DFT results

Crystal; System; Method; Remark; Result
bare Rh(111); "Cl atom (in Cl3W; bonded to W, and to Rh of the surface) of the adsorbed product of the step WCl4* → WCl3* + Cl* (earlier: WCl5 dissociates at its bond to Cl), coverage 1.01 per nm²"; PBEsol ΔSCF on r²SCAN+rVV10 geometries; "its lab check passed, but had no case like this; the product may have lower forms"; core-level Cl 2p3/2 binding energy (from the Fermi level, calibrated to one measured line) 198.86 eV
a single Pb adatom on Al(111); -; r²SCAN+rVV10; -; "distance to the nearest Al atom (at the easiest hop's saddle) 2.78 Å; height above the clean surface's outermost atom (at the easiest hop's saddle) 2.23 Å; magnitude of its Hirshfeld spin moment (at the easiest hop's saddle) 0.00 μB"
amorphous Al2O3 on amorphous In3GaZn2O8; "O atom (bonded to 1 Zn at 1.92 Å and 2 In at 2.03 to 2.12 Å; 2.9 Å from the defect's centre; 5.9 Å into the amorphous In3GaZn2O8 from the interface) at an O vacancy with added N (charge +1; 7.0 Å into the amorphous In3GaZn2O8 from the interface) in a stack"; PBEsol ΔSCF on HSE06 geometries; "atoms' shifts narrowly missed their lab check; one small model of the interface; includes a wider rearrangement of the stack"; "core-level O 1s binding-energy shift (relative to the same atom without the defect) 0.01 eV; initial-state part of the O 1s shift (relative to the same atom without the defect) -0.10 eV; final-state (screening) part of the O 1s shift (relative to the same atom without the defect) 0.11 eV"
a shorted capacitor of polar (Pca21) Hf0.5Zr0.5O2 (111) between Ru(0001) electrodes; 6 cation planes thick, ordered alloy, hcp Ru strained to fit the film, abrupt single-domain model, polarization counted from cubic fluorite, with Sr in place of all the outermost cations and 1 O removed for each outermost cation at its top interface, polarized away from the top interface, polarity named as it started, at the interface that the polarization points toward; r²SCAN+rVV10; "not checked against measurements; the film didn't stay uniform, so its phase and any polarization are only the starting ones"; "distance from the film's outermost cations to the electrode's first plane 2.84 Å; buckling of the electrode's first plane 0.16 Å; Bader charge of the nearer half of the electrode -0.53 e/nm²; mean Bader charge of the film's outermost O -1.27 e; greatest height of the film's O beyond its outermost cations 0.82 Å"
amorphous oxide with a metal composition of In:Ga:Zn = 1:1:2; "O atom (bonded to 2 In and 2 Zn; 3.87 Å from the defect) at interstitial H (charge +1; as a hydroxyl; nearest metals Ga at 2.4 Å, Zn at 2.5 Å, Ga at 2.7 Å, Zn at 2.8 Å and In at 2.9 Å)"; LAK on r²SCAN geometries; "such values missed their lab check; a learned potential made the glass"; quadrupole coupling C_Q of ¹⁷O 1.61 MHz
the aqueous equilibrium [TaOF2(OH)2(H2O)]⁻ ⇌ [TaOF2(OH)3]²⁻ + H⁺; -; ωB97M-V/SMD//B3LYP-D4 with 12 explicit outer waters; "this method missed its lab check; the method's mean absolute error on like measurements is 1.6 log units"; "pKa at 25 °C 8.6; standard Gibbs energy of reaction at 25 °C 49.1 kJ/mol"
Zn_4 on bare wz-ZnO(10-10); energetically preferred 3D or upright adsorption geometry; r²SCAN+rVV10; -; "shortest Zn-Zn distance within the cluster 2.36 Å; shortest distance to a surface O atom 1.98 Å; net Bader charge on the cluster 1.22 e; net Hirshfeld spin moment on the cluster 0.0 μB; adhesion energy against the free cluster frozen in this shape (positive if bound) 4.05 eV"
H at the Σ19 (331)[1-10] symmetric tilt grain boundary in fcc Cu; 0.9 solute atoms per nm²; r2SCAN; this method missed its lab check; segregation energy from its most stable site in bulk Cu (negative if bound) (most stable site) -0.26 eV